r²SCAN gives orthorhombic Cu₅AuAl₂ in Pbam, #55 an atomic volume of 13 A^3/atom. r²SCAN predicts that face-centered cubic Pb has a mean net atomic charge of Pb from Bader analysis of 0.00 e.